Computed values

Compound & Symmetry & System & measured & Theory & Result \\
\hline
YbMg2SbBi & P3m1 & -2.25% uniaxial strain along [0001] & - & SevenNet-l3i5 (machine-learned potential) & lowest Γ-point phonon frequency excluding acoustic modes (imaginary reported as negative) 52.41 cm^-1 \\
wurtzite MgTe & P63mc & - & - & DFT-PBE & lowest Γ-point phonon frequency excluding acoustic modes (imaginary reported as negative) 39.68 cm^-1; mean electronic dielectric constant ε_∞ 5.496 \\
MgLu2Al & Fm-3m & - & - & DFT (r2SCAN) & lowest Γ-point phonon frequency excluding acoustic modes (imaginary reported as negative) 101.7 cm^-1 \\
RuZrN2 & No. 166 & under +1.2% shear between [0001] and [1-100] & - & DFT-PBEsol & lowest Γ-point phonon frequency excluding acoustic modes (imaginary reported as negative) 127.7 cm^-1 \\
ordered W0.5Mo0.5S2 & - & 2D slab, cell parameters taken from WMoSe4 & - & Stillinger-Weber (force field) & lowest Γ-point phonon frequency excluding acoustic modes (imaginary reported as negative) 134.4 cm^-1 \\
cubic perovskite NbKO3 & - & uniaxially strained by +1.2% along [111] & - & DFT (LDA) & lowest Γ-point phonon frequency excluding acoustic modes (imaginary reported as negative) -132.4 cm^-1 \\
Si-II & - & - & - & RPBE & lowest Γ-point phonon frequency excluding acoustic modes (imaginary reported as negative) 132.2 cm^-1 \\
ZrZn4Sb2As2 & No. 123 & - & - & DFT-PBEsol & lowest Γ-point phonon frequency excluding acoustic modes (imaginary reported as negative) 26.88 cm^-1 \\
SiGe & P3m1 & - & - & MACE-MPA-0 (machine-learned potential) & lowest Γ-point phonon frequency excluding acoustic modes (imaginary reported as negative) 62.51 cm^-1 \\
ZnCd2Te3 & No. 44 & -3% (010) biaxial strain & - & bond-order (force field) & lowest Γ-point phonon frequency excluding acoustic modes (imaginary reported as negative) 59.86 cm^-1 \\
MoSeTe & No. 187 & uniaxially strained by +2.25% along [1-100] & - & MACE-MPA-0+D3(BJ) (machine-learned potential) & lowest Γ-point phonon frequency excluding acoustic modes (imaginary reported as negative) 20.12 cm^-1 \\
ZnCdMg2O4 & No. 123 & - & - & SevenNet-l3i5 (machine-learned potential) & lowest Γ-point phonon frequency excluding acoustic modes (imaginary reported as negative) 98.94 cm^-1 \\
AlAgSSe & No. 160 & - & - & DFT-PBE & lowest Γ-point phonon frequency excluding acoustic modes (imaginary reported as negative) 45.78 cm^-1 \\
half-Heusler NiTiSi & - & -3.6% (110) biaxial strain, out-of-plane dimension fixed & - & PET-MAD-S 1.6 (machine-learned potential) & lowest Γ-point phonon frequency excluding acoustic modes (imaginary reported as negative) 343.2 cm^-1 \\
zinc-blende GaAs & F-43m & +2% biaxial strain in the (001) plane, other dimensions held & - & GFN1-xTB (tight binding) & lowest Γ-point phonon frequency excluding acoustic modes (imaginary reported as negative) 197.2 cm^-1 \\
ScBSb2 & No. 8 & - & - & MACE-MPA-0 (machine-learned potential) & lowest Γ-point phonon frequency excluding acoustic modes (imaginary reported as negative) 40.93 cm^-1 \\
WTi & No. 65 & +1.6% (010) biaxial strain & - & EAM (force field) & lowest Γ-point phonon frequency excluding acoustic modes (imaginary reported as negative) 101.8 cm^-1 \\
SnHfTe4 & No. 82 & - & - & MACE-MPA-0 (machine-learned potential) & lowest Γ-point phonon frequency excluding acoustic modes (imaginary reported as negative) 33.84 cm^-1 \\
VTaSi2 & Pmmm & - & - & PET-MAD-S 1.6 (machine-learned potential) & lowest Γ-point phonon frequency excluding acoustic modes (imaginary reported as negative) -140.9 cm^-1 \\
Sc3BSn & No. 221 & uniaxially strained by +1% along [111] & - & DFT-PBEsol & lowest Γ-point phonon frequency excluding acoustic modes (imaginary reported as negative) 122.5 cm^-1 \\
hcp Co & P63/mmc & - & - & AM05 & lowest Γ-point phonon frequency excluding acoustic modes (imaginary reported as negative) 164.7 cm^-1 \\
WMoSe4 & P-6m2 & +3% biaxial strain in the (0001) plane & - & GFN1-xTB (tight binding) & lowest Γ-point phonon frequency excluding acoustic modes (imaginary reported as negative) 17.07 cm^-1 \\
purple plague (Al2Au) & No. 225 & +1.5% [001] uniaxial strain, lateral dimensions fixed & - & DFT-PBEsol & lowest Γ-point phonon frequency excluding acoustic modes (imaginary reported as negative) 221.3 cm^-1 \\
ordered Cd0.5Hg0.5Se & No. 115 & - & - & PET-OMAD-S (machine-learned potential) & lowest Γ-point phonon frequency excluding acoustic modes (imaginary reported as negative) 26.27 cm^-1 \\
In2AuPtGe2 & No. 166 & - & - & SevenNet-l3i5 (machine-learned potential) & lowest Γ-point phonon frequency excluding acoustic modes (imaginary reported as negative) 24.82 cm^-1 \\
Cd2SiO4 & No. 55 & - & - & SevenNet-l3i5 (machine-learned potential) & lowest Γ-point phonon frequency excluding acoustic modes (imaginary reported as negative) 78.43 cm^-1 \\
MgPb2H6 & No. 139 & - & - & PET-OMAD-S (machine-learned potential) & lowest Γ-point phonon frequency excluding acoustic modes (imaginary reported as negative) -402.8 cm^-1 \\
SnHf3O8 & No. 115 & - & - & DFT-PBEsol & lowest Γ-point phonon frequency excluding acoustic modes (imaginary reported as negative) -51.11 cm^-1; mean electronic dielectric constant ε_∞ 5.168; polarization-averaged long-wavelength refractive index 2.273; birefringence Δn (n_e − n_o) -0.089 \\
ordered MoS0.5Se1.5 & - & 2D slab, both in-plane lattice constants changed by +2.25% & - & GFN1-xTB (tight binding) & lowest Γ-point phonon frequency excluding acoustic modes (imaginary reported as negative) 88.25 cm^-1 \\
low quartz (SiO2) & - & - & electronic permittivity = 2.4 (α-quartz), refractive index = 1.544 (quartz, at 589 nm, birefringent), size of the birefringence = 0.009 (quartz, approximate value) & DFT-PBE & lowest Γ-point phonon frequency excluding acoustic modes (imaginary reported as negative) 112.3 cm^-1; mean electronic dielectric constant ε_∞ 2.418; polarization-averaged long-wavelength refractive index 1.555; birefringence Δn (n_e − n_o) 0.009 \\
La3Sc2N5 & C2/m & - & - & MACE-MPA-0+D3(BJ) (machine-learned potential) & lowest Γ-point phonon frequency excluding acoustic modes (imaginary reported as negative) -175.0 cm^-1 \\
PbSnC2 & P-4m2 & - & - & DFT (LDA) & lowest Γ-point phonon frequency excluding acoustic modes (imaginary reported as negative) 105.7 cm^-1 \\